{"formula": "pristine monoclinic HfO₂(1̄11)", "case": "Hf atom (in Cl2Hf; bonded to 2 Cl, and to 3 O of the surface) of the adsorbed product of the step HfCl3* → HfCl2* + Cl* (earlier: HfCl4 dissociates at its bond to Cl), adsorbed at an areal density of 0.76/nm²", "xc": "HSE06 ΔSCF on r²SCAN+rVV10 geometries", "remark": "its lab check passed, but had no case like this; the product may have lower forms; less sure for a transition metal in a compound", "binding energy offset of the hafnium 4f7/2 photoemission peak from the substrate's own peak [eV]": 0.14}
{"formula": "α-cristobalite SiO2(101) with 4.9 single silanols per nm²", "case": "Hf atom (in Cl3H2Hf2O3; bonded to 2 O and 3 Cl) of the adsorbed product of the step Hf-O-H* + HfCl4 → Hf-O-HfCl3* + HCl (earlier: HfCl4 binds at O-H and loses Cl as HCl, then H2O replaces the grafted group's Cl with OH, releasing HCl (three times)), coverage 0.61 per nm²", "xc": "r²SCAN ΔSCF on r²SCAN+rVV10 geometries", "remark": "not checked against measurements; the product may have lower forms; less sure for a transition metal in a compound", "Hf 4f7/2 binding energy shift relative to Hf bonded to 4 Cl in gas-phase HfCl₄ [eV]": -1.28, "initial-state term of ΔEB(Hf 4f7/2) relative to Hf attached to 4 Cl in HfCl₄ gas [eV]": -0.67, "final-state effect on the Hf 4f7/2 core-electron binding energy shift from Hf bonded to 4 Cl in gaseous HfCl₄ [eV]": -0.61}
{"formula": "Mo(110) (clean surface)", "case": "Hf atom (bonded to 2 H and 8 C, and to 3 Mo of the surface) of intact adsorbed HfCp2Me2, adsorbed at an areal density of 0.89/nm²", "xc": "RPBE ΔSCF on r²SCAN+rVV10 geometries", "remark": "not checked against measurements; partly dissociated, with a bond stretched by over 18%; at best metastable, as a reacted form is lower; less sure for a transition metal in a compound", "core-level Hf 4f7/2 binding-energy shift (relative to Hf bonded to 12 C in gaseous HfCp2Me2, after adding the adsorbate-free surface's work function) [eV]": -1.16}